Simulation summary

DFT (r2SCAN) gives CaCuIn4 (Cmcm) an intraband plasma frequency of 4.97 eV, a Fermi velocity v_F (rms) of 8.56 ×10⁵ m/s, a ρλ of 18.5 ×10⁻¹⁶ Ω m², a plasma frequency along the direction where it is lowest of 4.54 eV, a maximum plasma frequency of 5.53 eV and a ρ × λ (best axis) of 16.2 ×10⁻¹⁶ Ω m².
DFT (r2SCAN) predicts that La2Ru2Si2B (C2/m) has an intraband plasma frequency of 2.61 eV, a Fermi velocity v_F (rms) of 3.36 ×10⁵ m/s, a ρλ of 26.0 ×10⁻¹⁶ Ω m², a plasma frequency along the direction where it is lowest of 1.81 eV, a maximum plasma frequency of 3.20 eV and a ρ × λ (best axis) of 18.0 ×10⁻¹⁶ Ω m².
DFT (r2SCAN) gives Ca1 Ni3 Zn2 (P6/mmm) an intraband plasma frequency of 4.81 eV, a Fermi velocity v_F (rms) of 4.91 ×10⁵ m/s, a ρλ of 11.3 ×10⁻¹⁶ Ω m², a plasma frequency along the direction where it is lowest of 3.27 eV, a maximum plasma frequency of 6.92 eV and a ρ × λ (best axis) of 6.60 ×10⁻¹⁶ Ω m².
DFT (r2SCAN) predicts that B3 Mo5 (I4/mcm) has an intraband plasma frequency of 5.58 eV, a Fermi velocity v_F (rms) of 5.40 ×10⁵ m/s, a ρλ of 8.98 ×10⁻¹⁶ Ω m², a plasma frequency along the direction where it is lowest of 5.37 eV, a maximum plasma frequency of 5.96 eV and a ρ × λ (best axis) of 8.20 ×10⁻¹⁶ Ω m².
DFT (r2SCAN) predicts that Ca1 Ge3 Sr4 (I4/mcm) has an intraband plasma frequency of 0.46 eV, a Fermi velocity v_F (rms) of 2.04 ×10⁵ m/s and a ρλ of 703 ×10⁻¹⁶ Ω m².
DFT (r2SCAN) gives Co2 Hf5 Pt1 (I4/mcm) an intraband plasma frequency of 2.11 eV, a Fermi velocity v_F (rms) of 1.69 ×10⁵ m/s, a ρλ of 20.0 ×10⁻¹⁶ Ω m², a plasma frequency along the direction where it is lowest of 1.87 eV, a maximum plasma frequency of 2.23 eV and a ρ × λ (best axis) of 18.3 ×10⁻¹⁶ Ω m².
DFT (r2SCAN) gives Zr4Ti3Co2 (C2/m) an intraband plasma frequency of 2.55 eV, a Fermi velocity v_F (rms) of 2.26 ×10⁵ m/s, a ρλ of 18.4 ×10⁻¹⁶ Ω m², a plasma frequency along the direction where it is lowest of 1.98 eV, a maximum plasma frequency of 3.30 eV and a ρ × λ (best axis) of 11.5 ×10⁻¹⁶ Ω m².
DFT (r2SCAN) predicts that Al1 Ba1 Ge1 (P63/mmc) has an intraband plasma frequency of 3.31 eV, a Fermi velocity v_F (rms) of 5.09 ×10⁵ m/s, a ρλ of 23.3 ×10⁻¹⁶ Ω m², a plasma frequency along the direction where it is lowest of 2.15 eV, a maximum plasma frequency of 3.75 eV and a ρ × λ (best axis) of 18.2 ×10⁻¹⁶ Ω m².